Computed values

compound & symmetry & system & method & remark & density of states within about 0.2 eV of the Fermi level [states/eV per atom] \\
\hline
L10 PdPt (101) & - & 9.0 Å slab & r2SCAN+D3(BJ)-ATM & doubtful & 1.793 \\
rhombohedral Sb (11-20) & R-3m & 10.9 Å slab & optB88-vdW & - & 0.098 \\